First-principles data

Compound & System & Method & Remark & Log10 of the rate constant of the reaction from the adsorbed state in s⁻¹ (250 °C) \\
\hline
non-crystalline HfO2 (OH coverage 6.7 nm⁻²) carrying the Mo(cht)(CO)2* fragment of Mo(cht)(CO)3 → Mo(cht)(CO)2* + CO & reaction Mo(cht)(CO)2* + H2 → MoH(cht)(CO)2* + H* (with that H on an atom that held the fragment, with further changes of bonds), 1.19 nm² slab cell, gas phase at 10 Pa & transition-state theory on ωB97M-V//r²SCAN+rVV10 & not checked against measurements; one patch of a glass that a learned potential made; other bonds change too; the precursor's own reaction is doubtful; the reference surface relaxed to a lower form; the saddle may be that of another motion; the surface rearranged as it relaxed; with estimated vibrations & 1.5 \\